Simulation summary

crystal & symmetry & case & theory & result \\
\hline
cubic MgHfF$_{6}$ & Fm$\bar{3}$m & - & a fit to the RPA's screening (on r2SCAN's bands) & screening wavenumber 1.39 Å⁻¹ \\
tetragonal Ac$_{2}$HfN$_{2}$Se$_{2}$ & I4/mmm & - & r2SCAN+rVV10 & net magnetic moment μ 0.0 μ_B/atom \\
Be2(HPO3)(H2PO2)2 & Cm & - & PBE & net magnetic moment μ 0.0 μ_B/atom \\
orthorhombic HfCo$_{3}$B$_{2}$ & Cmmm & spin polarization neglected & PBE & bulk modulus 252 GPa \\
monoclinic ThPO$_{3}$F$_{3}$ & Pc & - & r2SCAN & net magnetic moment μ 0.0 μ_B/atom \\
tetragonal Rb$_{2}$CuAuCl$_{6}$ & I4/mmm & - & HSEsol & mean atomic volume 27 Å³ per atom \\
rhombohedral LuB & R$\bar{3}$m & - & PBE & net magnetic moment μ 0.0 μ_B/atom \\
Cs2SrCaBi2 & Pmc21 & - & HSE06 & theoretical smallest direct gap 1.60 eV \\
tetragonal Cu$_{2}$GaAlS$_{4}$ & I$\bar{4}$ & - & HSE06 & theoretical smallest direct gap 2.61 eV; calculated density 3.89 g/cm3; energy above the convex hull of competing phases 1 meV/atom \\
Ca4MnO5 & R-3m & - & r2SCAN & calculated density 3.74 g/cm3; energy above the convex hull of competing phases 24 meV/atom; cohesive energy per atom 5.51 eV per atom \\
monoclinic CsCrBr$_{2}$Cl & Cc & - & r2SCAN+U & net magnetic moment μ 0.0 μ_B/atom \\
merwinite (tricalcium magnesium disilicate) & - & - & an optimally tuned hybrid & theoretical energy band gap 8.4 eV \\
orthorhombic CsCaAcTe$_{3}$ & Cmcm & - & r2SCAN & theoretical energy band gap 2.2 eV \\
monoclinic Ir$_{3}$AsS$_{4}$ & Cc & - & r2SCAN & mean atomic volume 16 Å³ per atom \\
orthorhombic Co$_{6}$AsP$_{2}$ & Amm2 & - & r2SCAN & maximum on-site magnetic moment 1.56 μB; saturation magnetization 0.00 T; unsigned degree of spin polarisation at E$_{F}$ 0.0 %; energy of the lowest non-ferromagnetic order relative to the ferromagnetic state -15 meV per magnetic atom \\
monoclinic K$_{2}$CaSnO$_{4}$ & P2/m & - & r2SCAN & mean atomic volume 15 Å³ per atom \\